Calculated properties

| Compound | Symmetry | System | Theory | Remark | Result |
|---|---|---|---|---|---|
| ordered CdS0.8Se0.2 | I-4 | - | DFT (LDA) | - | harmonic average of the effective mass of holes over crystal directions 0.192 mₑ |
| BiSnSbTe4 | P2/m | - | rev-vdW-DF2 | - | harmonic average of the effective mass of holes over crystal directions 0.137 mₑ |
| PoBiBr | P3m1 | 2D form, 1-layer | MS0 | - | harmonic average of the effective mass of holes over crystal directions 0.408 mₑ |
| ordered Ba3Si0.5Ge0.5O | I-42m | - | DFT-r2SCAN | doubtful: the gap is so narrow that the bands may be inverted | harmonic average of the effective mass of holes over crystal directions 0.210 mₑ |
| LaLuGa2O6 | R32 | - | r²SCAN+D3(BJ)-ATM | doubtful | harmonic average of the effective mass of holes over crystal directions 1.736 mₑ |
| Pd2K4H6BrCl | Imm2 | - | DFT-r2SCAN | doubtful | harmonic average of the effective mass of holes over crystal directions 1.037 mₑ |
| Hg4Zn3STe6 | Cm | - | DFT-r2SCAN | doubtful: the gap is so narrow that the bands may be inverted | harmonic average of the effective mass of holes over crystal directions 0.068 mₑ |
| Sr2Zr3O8 | C2/m | - | BEEF-vdW | - | harmonic average of the effective mass of holes over crystal directions 2.351 mₑ |
| Al5NP4 | Imm2 | - | DFT-r2SCAN | - | harmonic average of the effective mass of holes over crystal directions 0.438 mₑ |
| ordered Cs0.5Rb1.5LiSb | Pm | - | vdW-DF-C09 | doubtful | harmonic average of the effective mass of holes over crystal directions 2.117 mₑ |
| SrAu2SnSe4 | I222 | - | OFR2 | - | harmonic average of the effective mass of holes over crystal directions 0.489 mₑ |
| Y3Ca3P3TeS2 | Cm | - | DFT-r2SCAN | - | harmonic average of the effective mass of holes over crystal directions 0.595 mₑ; Voigt–Reuss–Hill shear modulus 45.82 GPa; VRH Young's modulus 111.4 GPa; formation energy referenced to the R3m phases of CaYPTe and CaYPS 24.41 meV per atom; Poisson's ratio (Voigt–Reuss–Hill average) 0.216; longitudinal acoustic velocity (polycrystalline average) 5.803 km s⁻¹ |